Simulation summary

| Formula | Symmetry | System | Method | Remark | Surface energy σ [J m⁻²] |
|---|---|---|---|---|---|
| Ni3W | P6_3/mmc, No. 194 | (0001) surface plane, 8.4 Å thick layer | vdW-DF-cx | doubtful: it includes the strain energy of another functional's geometry | 2.9 |
| Ti2PBi | P6_3/mmc, No. 194 | (11-20) surface plane, 5.4 Å thick layer | r2SCAN+SOC | doubtful: it includes the strain energy of another functional's geometry | 1.4 |